Computed values

* 4H-SiC, Be_C, 4H polytype, charge -1, spin 1/2, on the quasi-cubic site of C, about Cs symmetry, nucleus: Si with 4 C at 1.88 to 1.90 Å, 4.76 Å from the atom with the most spin, mean of 2 alike: DD-PBE0 on HSE06 geometries (remark: rough, as it's sensitive to the k-mesh; the isotropic part lacks core polarization) ²⁹Si isotropic hyperfine coupling constant -3.53 MHz, ²⁹Si anisotropic HFCC A_aniso (A∥ = A_iso + 2A_aniso) -2.76 MHz